1. C14H20ClIrN2S (P-1, triclinic): r2SCAN+rVV10 hull distance 171 meV per atom, atomization energy per atom 4.62 eV per atom, ρ 2.23 g/cm3, energy of formation including the spin-orbit interaction -0.103 eV per atom
2. TlIn3S5 (C2/m, monoclinic): r2SCAN shifted to the HSE06 gap principal refractive index at 589 nm (axis inclined 48° to c) 2.80, index of refraction for b-polarized light (589 nm) 2.83, n(589 nm) at 16° from the a axis 2.87
3. Mg3Pd2PtIn3 (P-62m, hexagonal): DFT-r2SCAN free-carrier plasma frequency 5.01 eV, root mean square (RMS) electron velocity on the Fermi surface 7.62 ×10⁵ m/s, λ × ρ0 16.3 ×10⁻¹⁶ Ω m², minimum plasma energy ħω_p 4.97 eV, largest intraband plasma frequency 5.03 eV, resistivity × MFP along the best axis 15.1 ×10⁻¹⁶ Ω m²
4. SiBrCl (Cc, monoclinic): r2SCAN+rVV10 hull distance 77 meV per atom, atomization energy per atom 3.45 eV per atom, ρ 2.48 g/cm3
5. Sr4Hf3O10 (I4/mmm, tetragonal): DFT-r2SCAN n-type DOS effective mass 0.87 m0, CB effective density of states at 300 K 2e+19 cm⁻³, energy difference between the first and second conduction bands 0.07 eV, hole effective mass 2.5 m0, hole density-of-states effective mass 3.5 m0, hole effective density of states (Nv) at 300 K 1.6e+20 cm⁻³
6. La2Zn2Si3 (Cmcm, orthorhombic): DFT-r2SCAN CIELAB lightness L* 78, CIE a* 0.00, CIELAB yellow-blue coordinate b* 3, C* 3
7. NiAl2O4 (Cm, monoclinic): r2SCAN+U stiffness matrix element C46 -31.9 GPa
8. Ca2Rh5GaB2 (P4/mbm, tetragonal): DFT-r2SCAN mean Bader effective charge QB of Ca 1.30 e, mean Bader effective charge QB of Rh -0.55 e, mean Bader effective charge QB of Ga 0.32 e, mean Bader effective charge QB of B -0.09 e
9. SnSbO4 (Cmmm): DFT-r2SCAN Pugh's ductility index (B/G) 2.30, P-wave velocity VP 6.68 km s⁻¹, transverse elastic wave velocity vt 3.50 km s⁻¹, average sound velocity 3.92 km s⁻¹, Debye temperature θD 499 K, glass limit of κ_lat 1.4 W/mK
10. Tl4CoBr6 (Cc, monoclinic): r2SCAN+U+rVV10 ΔEf -0.83 eV per atom
11. Zr2Ti3Si4 (P21/c, monoclinic): DFT-r2SCAN ΔEf -0.96 eV per atom
12. KCa(CO3)F (P-6m2, hexagonal): DFT-HSE06 computed bandgap energy 6.17 eV
13. Sr3Ni3Zn (Cmcm, orthorhombic): DFT-r2SCAN ρλ along the worst axis 31.0 ×10⁻¹⁶ Ω m²
14. La6Pt13In4 (Im-3m, cubic): DFT-r2SCAN ΔEf -1.04 eV per atom
15. MoCoPt6 (C2/m): DFT-r2SCAN modulus of rigidity 101 GPa, tensile modulus 268 GPa, ν 0.33, ρ 18.5 g/cm3, inverse volume compressibility 261 GPa, universal anisotropy 0.68
16. CuNbO3F (P-1): DFT-r2SCAN stiffness matrix element C11 208 GPa, stiffness matrix element C12 55.7 GPa, stiffness matrix element C13 82.0 GPa, stiffness matrix element C22 167 GPa, stiffness matrix element C23 73.8 GPa, stiffness matrix element C33 294 GPa
17. BaPb2IF5 (P4/nmm): DFT-r2SCAN I 5p PDOS per atom integrated over occupied states 5.4, occupied I 5p band center relative to the valence band maximum -0.78 eV, F 2p PDOS per atom integrated over occupied states 5.7, occupied F 2p band center relative to the valence band maximum -3.56 eV
18. InGa5 (Immm, orthorhombic): DFT-r2SCAN PDOS(EF) of indium 5s orbitals per eV per atom of In 0.12, PDOS(EF) of indium 5p orbitals per eV per atom of In 0.21, PDOS(EF) of gallium 4s orbitals per eV per atom of Ga 0.056, PDOS(EF) of gallium 4p orbitals per eV per atom of Ga 0.24
19. C4H7Al3FN2O12P3 (P-1, triclinic): r2SCAN+rVV10 n-type DOS effective mass 14 m0, CB effective density of states at 300 K 1.3e+21 cm⁻³, energy difference between the first and second conduction bands 0.13 eV, hole density-of-states effective mass 19 m0, hole effective density of states (Nv) at 300 K 2.1e+21 cm⁻³, valence-band separation Ev1 − Ev2 0.23 eV
20. MnP2 (Pnnm, orthorhombic): DFT-r2SCAN PDOS(EF) of manganese 3d orbitals per eV per atom of Mn 0.70, PDOS(EF) of phosphorus 3p orbitals per eV per atom of P 0.084
21. La3SnO (Imm2, orthorhombic): r2SCAN+rVV10 Sn 5p PDOS per atom integrated over occupied states 2.9, tin 5p band centre (filled states only, Fermi level at zero) -1.75 eV, O 2p PDOS per atom integrated over occupied states 4.7, oxygen 2p band centre (filled states only, Fermi level at zero) -5.17 eV
22. Mg5Ag6Ga (Immm, orthorhombic): DFT-r2SCAN wavelength of the reflectance dip 700 nm, dip reflectance 64 %
23. Mn2Sb3 (R-3c, rhombohedral): DFT-r2SCAN ΔEf -0.07 eV per atom
24. Pd3AgB (Pm-3m, cubic): DFT-r2SCAN 400–700 nm absorption cross section per volume of a sphere in water in the small-particle limit 19 μm²/μm³, 700–1350 nm absorption cross section per volume of a sphere in water in the small-particle limit 3.6 μm²/μm³